Computed values

compound; space group; case; method; result
Ti2Co3Ni2Al3; P4mm, #99; uniaxial ε_[100] = +4.5%, ε_⊥ = 0; DFT-PBEsol; "mean nearest-neighbour distance 2.519 angstrom; shortest Ni–X distance (X in the first shell) 2.511 angstrom; distance from Ni to its farthest first-shell neighbor 2.962 angstrom"
Ta5W2; C2/m, #12; under biaxial strain of -0.5% in the (001) plane; SG4; mean density of states in a window of roughly ±0.2 eV centred on E_F 0.918 states/eV per atom